Simulation summary

| crystal | symmetry | case | theory | remark | result |
|---|---|---|---|---|---|
| V$_3$Cr$_5$ | P4/mmm, No. 123 | neutral $\mathrm{v_{Cr}}$ (next to 8 V), 32-atom cell | GGA-PBEsol | - | electronic density of states near the Fermi level (within about 0.4 eV) 0.786 states/eV per atom |
| Ag$_5$Ge$_2$O$_6$ | P$\bar{3}$1m, No. 162 | neutral $\mathrm{Ge_{Ag}}$ (10-fold site), 39-atom cell | AM05 | - | electronic density of states near the Fermi level (within about 0.4 eV) 0.179 states/eV per atom |
| SnGe$_4$Si | P1, No. 1 | $\mathrm{In_{Sn}}$ (next to 2 Ge and 2 Si), 1 in 4 | r2SCAN+rVV10+SOC | - | electronic density of states near the Fermi level (within about 0.4 eV) 0.147 states/eV per atom |
| Sr$_2$NiSi$_3$ | Pmm2, No. 25 | - | GGA-PBEsol | - | electronic density of states near the Fermi level (within about 0.4 eV) 0.432 states/eV per atom |
| CrTiHfN$_3$ | P3m1, No. 156 | neutral $\mathrm{V_{Ti}}$, 24-atom cell | GGA-PBEsol | not the ground state | electronic density of states near the Fermi level (within about 0.4 eV) 0.309 states/eV per atom; spin polarisation near the Fermi level -9.00 %; total spin moment m$_s$ of the cell 8.487 Bohr magnetons; maximum local spin moment 1.992 Bohr magnetons |
| Hf$_5$TaW$_2$C$_8$ | P2/m, No. 10 | - | r²SCAN | - | electronic density of states near the Fermi level (within about 0.4 eV) 0.246 states/eV per atom; energy relative to the composition-weighted average of Ta$_3$WC$_4$ and Hf$_3$WC$_4$ in their R$\bar{3}$m forms -21.41 meV/atom |
| IrNi$_2$ | I4/mmm, No. 139 | - | HISS | - | electronic density of states near the Fermi level (within about 0.4 eV) 0.737 states/eV per atom |
| Sc$_2$ZrNi$_4$Si$_4$ | Immm, No. 71 | $\mathrm{Ge_{Si}}$ (9-fold site), 12.5% Ge | r²SCAN | - | electronic density of states near the Fermi level (within about 0.4 eV) 0.476 states/eV per atom |
| Fe6Co3PtNi2 | P4/mmm | - | mBEEF | - | electronic density of states near the Fermi level (within about 0.4 eV) 0.671 states/eV per atom; spin polarisation near the Fermi level -57.04 %; maximum local spin moment 3.027 Bohr magnetons |
| YRh$_2$Sn | P4/mmm, No. 123 | $\mathrm{Pb_{Sn}}$, 1 in 8 | TM | - | electronic density of states near the Fermi level (within about 0.4 eV) 0.596 states/eV per atom |
| HfZr$_2$PtAu$_2$Al$_3$ | Amm2, No. 38 | $\mathrm{In_{Au}}$, 1 in 8 | r2SCAN+rVV10 | - | electronic density of states near the Fermi level (within about 0.4 eV) 0.335 states/eV per atom |
| TaCoAl5 | P4/mmm | - | vdW-DF-cx | - | electronic density of states near the Fermi level (within about 0.4 eV) 0.478 states/eV per atom |
| W$_3$MoSi$_2$C$_6$ | P3m1, No. 156 | - | GGA-PBEsol | - | electronic density of states near the Fermi level (within about 0.4 eV) 0.484 states/eV per atom |
| Ca$_2$MgCu$_4$ | I4/mcm, No. 140 | - | r²SCAN | - | electronic density of states near the Fermi level (within about 0.4 eV) 0.448 states/eV per atom |
| Ba$_3$ScTi$_2$O$_9$ | P$\bar{3}$m1, No. 164 | - | GGA-PBEsol | - | electronic density of states near the Fermi level (within about 0.4 eV) 0.554 states/eV per atom; spin polarisation near the Fermi level -13.99 %; maximum local spin moment 0.083 Bohr magnetons |
| Ta$_2$Nb$_4$CN$_5$ | P$\bar{6}$m2, No. 187 | $\mathrm{O_{N}}$ (site 1 of 3), 1 in 20 | r²SCAN | - | electronic density of states near the Fermi level (within about 0.4 eV) 0.238 states/eV per atom |